Calculated properties

In7P2As4Sb (P1), neutral vacancy on the As sublattice (VAs) (site 3 of 4), vs. pure elements, 42 atoms/cell by DFT (PBEsol) (remark: doubtful) => formation energy E_f 2.28 eV
Pt6PdSn (P4/mmm), neutral vacancy on the Pd sublattice (VPd), vs. pure elements, 32 atoms/cell by r2SCAN+SOC (remark: doubtful: it includes the strain energy of another functional's geometry) => formation energy E_f 0.95 eV
Ni5GeAs (P4/mmm), neutral As interstitial, 28-atom cell, from the pure elements by r2SCAN meta-GGA => formation energy E_f 2.93 eV
La6TaO12 (R-3), neutral vacancy on the O sublattice (VO) (next to 1 Ta), vs. pure elements, 38 atoms/cell by r2SCAN meta-GGA => formation energy E_f -0.23 eV
NaBiTi2O6 (P4mm), neutral O vacancy (4-fold site), 30-atom cell, from the pure elements by TPSS (remark: doubtful: it includes the strain energy of another functional's geometry) => formation energy E_f 4.25 eV
Ti2Ir3Pt3 (Pmmm), neutral Ti vacancy, 32-atom cell, from the pure elements by DFT (PBEsol) => formation energy E_f 4.67 eV
Mg3ZrAu2 (Pmc2_1), neutral Au-on-Mg antisite (AuMg) (next to 5 Au, 4 Mg and 4 Zr), vs. pure elements, 24 atoms/cell by r2SCAN meta-GGA (remark: doubtful: it includes the strain energy of another functional's geometry) => formation energy E_f -0.24 eV
TiV2MoO10 (P4), neutral vacancy on the O sublattice (v_{O}) (next to 1 Mo), vs. pure elements, 28 atoms/cell by DFT (PBEsol) => formation energy E_f 4.12 eV
Zr4TiN5 (I4/m), neutral interstitial N (N_{i}), vs. pure elements, 30 atoms/cell by DFT (PBEsol) => formation energy E_f 2.46 eV
Ir2CuZn (P4mm), neutral Zn-on-Ir antisite (ZnIr) (next to 4 Cu and 8 Ir), vs. pure elements, 32 atoms/cell by TM (remark: doubtful: it includes the strain energy of another functional's geometry) => formation energy E_f -0.35 eV
Al2Ti2GeO9 (C2/m), neutral O interstitial, 56-atom cell, from the pure elements by HSE06 hybrid DFT => formation energy E_f 1.66 eV
InAl5N4As2 (R3), neutral vacancy on the As sublattice (VAs) (next to 4 Al), vs. pure elements, 48 atoms/cell by HSE06 hybrid DFT (remark: doubtful: it includes the strain energy of another functional's geometry) => formation energy E_f 3.45 eV